Q: What does LAK on r2SCAN geometries give for an O atom (bonded to 1 In, 2 Ga and 1 Zn; 3.18 Å from the defect) at interstitial H (charge -1; as a hydroxyl; nearest metals Zn at 2.5 Å, Zn at 2.5 Å, In at 2.7 Å, Ga at 2.7 Å and Zn at 3.2 Å) in amorphous In-Ga-Zn oxide (In:Ga:Zn = 2:1:3) (remark: such values missed their lab check; a learned potential made the glass; it may ionize in a larger cell; metals trap two of the electrons, and in HSE06 such forms are almost never as stable as charge +1)?
A: The quadrupole coupling C_Q of ¹⁷O is -1.30 MHz.

Q: What does optB88-vdW//rev-vdW-DF2 give for RhF6 adsorbed on Si-terminated MnP-structured RhSi(011) (b < a < c) precovered with 12.6 Si nm⁻² (1.58 nm² of surface per periodic cell) (remark: the same calculation in rev-vdW-DF2 missed its lab check on clean surfaces; the surface itself rearranges; the layer rearranges into a higher form than its reference, and a lower one may exist; an adsorbed state may be short-lived; it may split as it lands; the search may have missed a lower arrangement of the layer)?
A: The adsorption energy (negative if bound) is -8.14 eV.